Simulation summary

Within r2SCAN+U, cubic Mn3B7O13Br is found to have a computed band gap of 4.41 eV. Within r2SCAN+rVV10, CuInSe2 in P3m1, No. 156 is found to have a nearest neighbours (Cu–Se) of 2.40 Å and a nearest neighbours (In–Se) of 2.53 Å. Within r2SCAN+U, RbNiTc2O8 in C2/m, No. 12 is found to have a volume of 16.9 Å³/atom. Within r2SCAN, Hf2VRh in P4/mmm, No. 123 is found to have an elastic constant (C11) of 179 GPa, an elastic constant (C12) of 133 GPa, an elastic constant (C13) of 107 GPa, an elastic constant (C33) of 239 GPa, an elastic constant (C44) of 60.8 GPa and an elastic constant (C66) of 72.2 GPa. C26H18N8O6 in P-1, No. 2 was studied in r2SCAN+SOC, where its valence spin splitting equals 0.00 meV, its valence spin splitting coefficient α equals 0.00 eV Å, its conduction spin splitting equals 0.00 meV and its conduction spin splitting coefficient α equals 0.00 eV Å. Within r2SCAN, Ti2RhPtAl2 in P-6m2, No. 187 is found to have an interband ε2 (3 eV) of 11 and an interband ε2 (5 eV) of 8.3. Within r2SCAN, Nb14MoIr in P4/mmm is found to have a nearest neighbours (Nb–Mo) of 2.81 Å, a nearest neighbours (Nb–Ir) of 2.82 Å and a nearest neighbours (Nb–Nb) of 2.82 Å. WMo2Ru5 in Fmm2, No. 42 was studied in r2SCAN, where its permittivity at 633 nm (ε1) equals 4.6 and its permittivity at 633 nm (ε2) equals 40. C4H9FeN2O2S in C2/m, No. 12 was studied in r2SCAN+rVV10, where its hole mass (at 19° from the normal to the ab plane) equals 22 m_e and its hole mass (along b) equals 29 m_e. Ca2AuGa7 in P-4m2, No. 115 was studied in r2SCAN, where its states at the Fermi level per eV per atom of its element (Ca 3d) equals 0.18, its states at the Fermi level per eV per atom of its element (Au 5d) equals 0.091, its states at the Fermi level per eV per atom of its element (Ga 4s) equals 0.033 and its states at the Fermi level per eV per atom of its element (Ga 4p) equals 0.18. Within r2SCAN, tetragonal Nb4N3 is found to have a shear modulus of 156 GPa, a Young's modulus of 398 GPa, a Poisson ratio of 0.28, a density of 8.25 g/cm³, a hydrostatic bulk modulus of 301 GPa and a universal anisotropy index of 0.80. When NbN0.75 (alloy, γ, I4/mmm) is measured, the density is 8.32 g/cm³ (pycnometric). Within r2SCAN, Sr2NpTiO6 in C2/m is found to have an electron mass (along b) of 1.5 m_e, an electron mass (along c) of 2.0 m_e and an electron mass (normal to the bc plane) of 24 m_e. Within r2SCAN, Ra2YbBiO6 in Fm-3m, No. 225 is found to have an electron density of states mass of 5.0 m_e, an effective density of conduction states at 300 K of 2.8e+20 per cm³, a distance to the next conduction band of its spin of 1.27 eV, a hole mass of 3.7 m_e, a hole density of states mass of 5.1 m_e and an effective density of valence states at 300 K of 2.9e+20 per cm³. Sr2LaZn2As4 in C2/m, No. 12 was studied in r2SCAN+rVV10, where its energy of formation equals -1.11 eV/atom. Ca2Cu4AuGe3 in P-4m2, No. 115 was studied in r2SCAN, where its electrons per atom (filled shells, Ge 4p) equals 3.6 and its band centre from the Fermi level (filled shells, Ge 4p) equals -2.92 eV. Within r2SCAN, MgW4Ir5 in P4/mmm, No. 123 is found to have a resistivity times mean free path along worst axis of 16.1 ×10⁻¹⁶ Ω m². Y2RhIr3Ge4 in P-4m2, No. 115 was studied in r2SCAN, where its colour CIELAB (L*) equals 77, its colour CIELAB (a*) equals 0.00, its colour CIELAB (b*) equals 8 and its colour CIELAB (C*) equals 8. Within r2SCAN, γ-MoNi3 is found to have a mean Bader basin volume (Mo) of 12.9 Å³ and a mean Bader basin volume (Ni) of 11.1 Å³. Y2ScZn6 in P6/mmm, No. 191 was studied in r2SCAN, where its wavelength (dip in reflectance) equals 440 nm and its reflectance (dip in reflectance) equals 34 %. NaZnMoO4(OH) in Pnma, No. 62 was studied in r2SCAN, where its computed least direct gap equals 3.64 eV. Within r2SCAN, Sc2Pd in Pnma is found to have a plasma frequency of 2.19 eV, a rms Fermi velocity of 1.89 ×10⁵ m/s, a resistivity times mean free path of 20.5 ×10⁻¹⁶ Ω m², a lowest plasma frequency of 1.60 eV, a highest plasma frequency of 2.71 eV and a resistivity times mean free path along best axis of 14.2 ×10⁻¹⁶ Ω m². Within r2SCAN, Ac2O2Se in P-3m1, No. 164 is found to have a hole mass (in the ab plane) of 1.1 m_e and a hole mass (along c) of 3.5 m_e. BaCu3 in Pmmn was studied in r2SCAN, where its absorption of a small sphere in water (400 to 700 nm) equals 26 μm²/μm³ and its absorption of a small sphere in water (700 to 1350 nm) equals 5.0 μm²/μm³. Within r2SCAN, Nb2Ru3Sn in Cmmm is found to have a states at the Fermi level per eV per atom of its element (Nb 4d) of 1.13, a states at the Fermi level per eV per atom of its element (Ru 4d) of 0.79, a states at the Fermi level per eV per atom of its element (Sn 5s) of 0.15 and a states at the Fermi level per eV per atom of its element (Sn 5p) of 0.14.